Simulation summary

Crystal; Symmetry; Functional; Remark; Result; observed
trigonal La2O2Se(0001) with a cubic Cu(110) overlayer; -; r2SCAN+rVV10 with HSE06 band edges; this method failed a lab check: a barrier's change between two metals on one substrate; "Schottky barrier to the conduction band 1.28 eV; Schottky barrier to the valence band 1.98 eV"; -
Y5ZrN6; C2/m; r2SCAN; -; energy relative to competing phases -6 meV/atom; -
I4/mmm MoSi2(001) on Fm-3m LaS(100); -; r2SCAN+rVV10; -; "work of separation (WoS) 1.74 J m-2; shortest interfacial contact distance 2.89 Å; Φ(MoSi2) − Φ(LaS) 2.62 eV"; -
R-3m Bi4Se3(0001) on Pbam Ca2SnO4(010); -; r2SCAN+rVV10; -; "shortest interfacial contact distance 2.36 Å; interfacial dipole energy 1.28 eV"; -
R32 Ni3S2(01-12) on I-42d CuAlS2(101); -; r2SCAN+rVV10 with HSE06 band edges; this method failed a lab check: a barrier's change between two metals on one substrate; "Schottky barrier to the conduction band 1.97 eV; Schottky barrier to the valence band 1.17 eV"; -
P-3m1 La2O2Se(0001) on Fm-3m GeTe(100), fit 2; -; r2SCAN+rVV10 with HSE06 band edges; -; "valence-band edge of La2O2Se above that of GeTe -1.62 eV; conduction-band edge of La2O2Se above that of GeTe 1.36 eV"; -
monoclinic V2O5(001) on a cubic SrF2(111) substrate; -; r2SCAN+rVV10; -; "work of separation (WoS) 0.217 J m-2; shortest interfacial contact distance 2.71 Å; interfacial dipole energy -0.249 eV"; -
tetragonal LuVO4(110)/tetragonal SnO2(100) heterojunction, lattice match 2; -; r2SCAN+rVV10 with HSE06 band edges; -; "valence-band edge of LuVO4 above that of SnO2 -0.354 eV; conduction-band edge of LuVO4 above that of SnO2 1.21 eV"; -
HfMo; Pm-3m; r2SCAN; -; volume 18 A^3/atom; -
cubic YRh2(111) on a cubic LuRh2(111) substrate; -; r2SCAN+rVV10; -; "work of separation (WoS) 4.76 J m-2; shortest interfacial contact distance 2.65 Å; Φ(YRh2) − Φ(LuRh2) -1.62 eV"; -
orthorhombic PdS2(001)/cubic CsCl(110) heterojunction; -; r2SCAN+rVV10 with HSE06 band edges; -; "valence-band edge of PdS2 above that of CsCl 1.51 eV; conduction-band edge of PdS2 above that of CsCl -4.17 eV"; -
orthorhombic SrV2O6(100)/hexagonal Sc2O2S(0001) heterojunction; -; r2SCAN+rVV10 with HSE06 band edges; -; "valence-band edge of SrV2O6 above that of Sc2O2S -3.41 eV; conduction-band edge of SrV2O6 above that of Sc2O2S -2.44 eV"; -
tetragonal GdVO4(100)/trigonal Ge2As2Te5(0001) heterojunction; -; r2SCAN+rVV10 with HSE06 band edges; 4f levels left out; "valence-band edge of GdVO4 above that of Ge2As2Te5 -3.73 eV; conduction-band edge of GdVO4 above that of Ge2As2Te5 0.282 eV"; -
I-43m Ca4Al6O13(100) on P4mm BaTiO3(100); -; r2SCAN+rVV10 with HSE06 band edges; -; "valence-band edge of Ca4Al6O13 above that of BaTiO3 -0.369 eV; conduction-band edge of Ca4Al6O13 above that of BaTiO3 1.94 eV"; -
cubic BaMoO3(100) on a monoclinic HfO2(111) substrate; -; r2SCAN+rVV10; this method failed a lab check: work of separation; work of separation (WoS) 1.29 J m-2; -
V(110) on a TiAl-ended Ti3AlN(111) substrate; -; r2SCAN+rVV10; -; "interfacial cleavage energy 5.02 J m-2; work of adhesion (capped at twice the metal surface energy) 5.02 J m-2; contact angle θ 44.1 deg; interface spacing 2.19 Å"; -
Zn/Si(111) interface; -; r2SCAN; -; interface energy E_int 0.753 J m-2; -
TiN(001) on a S-ended Ti2SC(0001) substrate; -; r2SCAN+rVV10; -; "interfacial cleavage energy 1.73 J m-2; work of adhesion (capped at twice the metal surface energy) 1.73 J m-2; contact angle θ 91.6 deg; interface spacing 2.51 Å"; -
hexagonal WC(10-10) on a tetragonal MgH2(100) substrate; -; r2SCAN+rVV10; -; "shortest interfacial contact distance 1.10 Å; interfacial dipole energy 2.26 eV"; -
pyrochlore Bi2Sn2O7; Fd-3m; r2SCAN; -; "theoretical density 8.50 g/cm3; energy relative to competing phases 22 meV/atom; cohesive energy per atom 4.43 eV atom⁻¹"; -
cubic Si(111) with a cubic Pt(111) overlayer; -; r2SCAN+rVV10 with HSE06 band edges; this method failed a lab check: a barrier's change between two metals on one substrate; "Schottky barrier to the conduction band 0.742 eV; Schottky barrier to the valence band 0.374 eV"; Pt on Si: Schottky barrier for electrons = 0.9 eV (n-type, highest recorded for a metal on Si), Schottky barrier for holes = 0.25 eV (300 K, p-type)
cubic CuI(110)/cubic BaTe(100) heterojunction, lattice match 2; -; r2SCAN+rVV10 with HSE06 band edges; -; "valence-band edge of CuI above that of BaTe 0.322 eV; conduction-band edge of CuI above that of BaTe 0.834 eV"; -
cubic HfRu(110) on a tetragonal V3B2(100) substrate, lattice match 3; -; r2SCAN+rVV10; -; "work of separation (WoS) 4.71 J m-2; shortest interfacial contact distance 2.13 Å; Φ(HfRu) − Φ(V3B2) 0.355 eV"; -
tetragonal CuAl2(110) on a W(100) [Im-3m] substrate, lattice match 4; -; r2SCAN+rVV10; -; "work of separation (WoS) 4.85 J m-2; shortest interfacial contact distance 2.55 Å; Φ(CuAl2) − Φ(W) 0.105 eV"; -